DFT results

compound, space group, system, method, remark, isotropic ¹⁴N hfcc [MHz], b(¹⁴N) in A∥ = a + 2b [MHz]
β-Si₃N₄, No. 176, "chromium incorporated on the silicon sublattice, charge -2, spin 2, about Cs symmetry, nucleus: N with 2 Si at 1.66 Å and 1 Cr at 1.96 Å, 1.96 Å from the atom with the most spin", r2SCAN on HSE06 geometries, in a test radical the isotropic part was over 25% off the all-electron value, -2.23, 0.44